Crystal & Symmetry & Case & Method & Remark & Result \\
\hline
triclinic K$_2$Cu$_3$Ge$_5$O$_{14}$ & P$\bar{1}$, triclinic & neutral v$_{O}$ defect (site 1 of 7), simulation box of 48 atoms & AM05 & - & total spin magnetic moment of the cell 3.999 μB; largest single-site spin moment (m$_{max}$) 0.560 μB \\
monoclinic Cu$_2$SiS$_3$ & - & Cr$_{Cu}$ defect (site 1 of 2), doped with 25% chromium & TASK & - & total spin magnetic moment of the cell 5 μB; largest single-site spin moment (m$_{max}$) 3.876 μB \\
ZrO2 & Pca21 & Ag substituting for Zr, 1 in 8 & r²SCAN & - & total spin magnetic moment of the cell 1 μB; largest single-site spin moment (m$_{max}$) 0.432 μB \\
tetragonal Mg$_7$NiO$_8$ & P4/mmm, tetragonal & neutral v$_{Mg}$ defect (site 1 of 4), simulation box of 32 atoms & vdW-DF-cx & - & total spin magnetic moment of the cell 0.068 μB; largest single-site spin moment (m$_{max}$) 0.080 μB \\
tetragonal Cs$_2$SrMgBi$_2$ & P$\bar{4}$m2, tetragonal & Ag$_{Mg}$ defect, 1/4 substitution & DFT-LDA & doubtful & total spin magnetic moment of the cell 0.007 μB; largest single-site spin moment (m$_{max}$) 0.001 μB \\
rhombohedral La$_2$GeI$_2$ & R$\bar{3}$m, rhombohedral & As$_{Ge}$ defect, 1/7 substitution & r²SCAN+D3(BJ)-ATM & doubtful & total spin magnetic moment of the cell 0.464 μB; largest single-site spin moment (m$_{max}$) 0.014 μB \\
tetragonal ordered Cs$_{0.5}$K$_{0.5}$NaTe & P4mm, tetragonal & neutral v$_{Cs}$ defect, simulation box of 24 atoms & HSE & doubtful & total spin magnetic moment of the cell 1 μB \\
stannite-type Cu2ZnGeS4 & - & Cr(Zn) defect, 1 in 5 & GGA-PBEsol & - & total spin magnetic moment of the cell 4 μB; largest single-site spin moment (m$_{max}$) 3.167 μB \\
trigonal LiNbO$_3$ & - & Ge$_{Nb}$ defect, 1/8 substitution & SOGGA & - & total spin magnetic moment of the cell 0.999 μB; largest single-site spin moment (m$_{max}$) 0.202 μB \\
Sr2CaSnTe4 & P2/m & neutral Sr vacancy (site 1 of 2), 32-atom cell & DFT-LDA & - & total spin magnetic moment of the cell 0.002 μB; largest single-site spin moment (m$_{max}$) 0.000 μB \\
monoclinic CaGa$_4$O$_7$ & C2/c, monoclinic & C$_{O}$ defect (site 2 of 4), doped with 7.14% carbon & mBEEF & - & total spin magnetic moment of the cell 2 μB; largest single-site spin moment (m$_{max}$) 0.850 μB \\
monoclinic KCrO$_2$ & C2/m, monoclinic & Pt$_{Cr}$ defect, 1/8 substitution & r²SCAN & doubtful: the run may have ended in a false, metastable or unconverged electronic or spin state & total spin magnetic moment of the cell 2.001 μB \\
tetragonal CuInCr$_4$Se$_8$ & I$\bar{4}$m2, tetragonal & As$_{Se}$ defect (next to 3 Cr and 1 Cu), 1/16 substitution & HSE & - & total spin magnetic moment of the cell 22.97 μB; largest single-site spin moment (m$_{max}$) 3.098 μB \\
wurtzite MgSe & P6$_3$mc, hexagonal & Ag$_{Mg}$ defect, 1/24 substitution & OFR2 & - & total spin magnetic moment of the cell 1 μB; largest single-site spin moment (m$_{max}$) 0.226 μB \\
hexagonal WO$_3$ & P6/mmm, hexagonal & Mn$_{W}$ defect, doped with 16.7% manganese & DFT-LDA & - & total spin magnetic moment of the cell 1 μB; largest single-site spin moment (m$_{max}$) 1.029 μB \\
monoclinic PdGeSe$_3$ & C2/m, monoclinic & Sb$_{Se}$ defect (site 1 of 3), 1/18 substitution & r²SCAN & - & total spin magnetic moment of the cell 1 μB; largest single-site spin moment (m$_{max}$) 0.335 μB \\
tetragonal CuAlTe$_2$ & I$\bar{4}$2d, tetragonal & Pt$_{Al}$ defect, 1/10 substitution & r²SCAN+rVV10 & doubtful & total spin magnetic moment of the cell 0.000 μB; largest single-site spin moment (m$_{max}$) 0.000 μB \\
tetragonal perovskite SnTiO3 & P4mm & Al substituting for Sn, 10% Al & rVV10 & doubtful & total spin magnetic moment of the cell 0.108 μB; largest single-site spin moment (m$_{max}$) 0.010 μB \\
tetragonal SrHfO$_3$ & - & Ir$_{Hf}$ defect, 1/8 substitution & TASK & - & total spin magnetic moment of the cell 1.002 μB; largest single-site spin moment (m$_{max}$) 0.702 μB \\
orthorhombic Ge$_2$N$_2$O & Cmc2$_1$, orthorhombic & Re$_{Ge}$ defect, doped with 8.33% rhenium & GGA-PBEsol & - & total spin magnetic moment of the cell 1 μB; largest single-site spin moment (m$_{max}$) 0.398 μB \\
beta-Si3N4 & P63/m & Nb substituting for Si, 8.33% Nb & GGA-PBEsol & - & total spin magnetic moment of the cell 1 μB \\
ε-InSe & - & Ni$_{In}$ defect (site 2 of 2), 1/16 substitution & r²SCAN+D3(BJ) & - & total spin magnetic moment of the cell 1 μB; largest single-site spin moment (m$_{max}$) 0.887 μB \\
triclinic ScAgH$_4$Cr$_2$O$_{10}$ & P$\bar{1}$, triclinic & vanadium replacing chromium, 1/6 substitution & r²SCAN+rVV10 & - & total spin magnetic moment of the cell 1 μB; largest single-site spin moment (m$_{max}$) 0.456 μB \\
monoclinic RaCuB$_2$O$_5$ & C2, monoclinic & neutral v$_{B}$ defect, simulation box of 27 atoms & GGA-PBEsol & - & total spin magnetic moment of the cell 4 μB; largest single-site spin moment (m$_{max}$) 0.729 μB \\